Simulation summary

| Crystal | Case | Method | Remark | Ionisation energy of occupied level 21, counted from the highest, degenerate levels grouped [eV] | Ionisation energy of occupied level 22, counted from the highest, degenerate levels grouped [eV] | Ionisation energy of occupied level 23, counted from the highest, degenerate levels grouped [eV] | Ionisation energy of occupied level 24, counted from the highest, degenerate levels grouped [eV] | Ionisation energy of occupied level 25, counted from the highest, degenerate levels grouped [eV] |
|---|---|---|---|---|---|---|---|---|
| gaseous P(NH2)(NHtBu)2 | name: aminobis(tert-butylamino)phosphine | G0W0@ωB97X-D3(BJ)//ωB97X-D3(BJ) | not checked against measurements | 22.3 | 24.2 | 26.6 | 27.3 | 28.1 |